Calculated properties

Al16Rh7Ti6 (Fm-3m, no. 225), vanadium substituting for Ti, site fraction 1/6
functional: HISS
average DOS within approximately ±0.4 eV of the Fermi level: 0.293 states/eV per atom

LaFI2 (P63/mmc, no. 194)
functional: r²SCAN+D3(BJ)
electron band mass: 1.26 mₑ

rutile-type WO2
functional: DFT (PBEsol)
average DOS within approximately ±0.4 eV of the Fermi level: 0.272 states/eV per atom

AlMn2O6, film, in (10-10) orientation,, ≈8-Å-thick layer with the outermost Mn substituted by Fe, indices in the ordered crystal's lattice basis
functional: hybrid DFT (HSE06)
net spin moment: 0.67 μB per atom

(11-20)-oriented Zn2KCsAs2 surface (P-3m1, no. 164), d_slab = 10.5 Å
functional: PET-MAD-S 1.6 (machine-learned potential)
surface energy per unit area: 0.45 J m-2

Mo2WS3Te3 (Cm, no. 8), two-dimensional crystal, layer count 1
functional: optPBE-vdW
remark: doubtful: it includes the strain energy of another functional's geometry
formation energy from the elements: -0.43 eV atom⁻¹

RbLiBr2 (Immm), (100) surface, 6.4 Å film
functional: hybrid DFT (HSE06)
ionisation energy: 6.50 eV

BaPtIn5 (P4/mmm), neutral In vacancy (3-fold site), 28-atom cell
functional: DFT (r2SCAN)
average DOS within approximately ±0.4 eV of the Fermi level: 0.402 states/eV per atom

FeB4 (P63/mmc, no. 194), Ga substituting for B (GaB) (7-fold site), site fraction 1/32
functional: DFT (PBEsol)
average DOS within approximately ±0.4 eV of the Fermi level: 0.348 states/eV per atom
spin polarisation in the vicinity of the Fermi level: -1.53 %

Al2GaSb3 (P2, no. 3), neutral Ga vacancy (VGa), 24-site supercell, all Δμ = 0 relative to the elemental phases
functional: SCAN
remark: doubtful: it includes the strain energy of another functional's geometry
E_form: 2.67 eV

Ag3YLa2Mg3 (Amm2, no. 38)
functional: PET-OMat-S (machine-learned potential)
B0: 48 GPa

BaAl2S4, (100) film, about 8 Å thick (on the ordered crystal's own axes), with Te for the outermost S
functional: hybrid DFT (HSE06)
theoretical lowest direct bandgap: 3.436 eV

ZnLiCl3, neutral Cl vacancy (VCl) (2-fold site) in a sheet, 40 atoms per supercell
functional: DFT-LDA
ionisation energy: 6.01 eV

GaBNP (C2/m), sheet, 1 layer
functional: HISS+SOC
ionisation energy: 6.17 eV

Ga3N2P (Cm), S substituting for N (site 3 of 4), 1 in 12
functional: hybrid DFT (HSE06)
theoretical widest DOS gap near the Fermi level EF: 0.993 eV
theoretical E_gap (HOMO-LUMO): 0.000 eV

hexagonal ZrO (P-62m, no. 189)
functional: DFT-LDA
remark: doubtful: it includes the strain energy of another functional's geometry
formation energy from the elements: -3.06 eV atom⁻¹

HfPt2, (101) film, about 13 Å thick ({301} on the underlying tetragonal axes), with Pd for the outermost Pt
functional: HISS+SOC
work function Φ: 4.27 eV

Ta2Se (P4/nmm), Rh substituting for Ta (14-fold site), 1 in 16
functional: rVV10
average DOS within approximately ±0.4 eV of the Fermi level: 0.647 states/eV per atom

Zr3V2Ge3 (P63/mcm), neutral Zr interstitial, 32-atom cell
functional: rMS-RPBEl
average DOS within approximately ±0.4 eV of the Fermi level: 0.592 states/eV per atom

(010)-oriented BaSi surface (Pnma, no. 62), d_slab = 6.1 Å
functional: hybrid DFT (HSE06)
theoretical band gap Eg: 0.00 eV

CrInS3, two-dimensional crystal
functional: DFT (r2SCAN)
length of lattice vector a: 3.743 Å
unit-cell edge length b: 6.169 Å
separation of the outermost nuclei along the surface normal: 6.615 Å

Al2Ti6O (P-3m1, no. 164)
functional: DFT (PBEsol)
average volume per atom: 14.7 Å³/atom

SnTaS4 (C2/m, no. 12)
functional: r²SCAN+D3(BJ)
average DOS within approximately ±0.4 eV of the Fermi level: 0.311 states/eV per atom

SnGeTe3 (P-31m, no. 162)
functional: BEEF-vdW
average DOS within approximately ±0.2 eV of the Fermi level: 0.455 states/eV per atom
VRH shear modulus G: 8.00 GPa
VRH Young's modulus: 20.95 GPa
C11: 45.70 GPa
C12: 18.47 GPa
C13: 10.30 GPa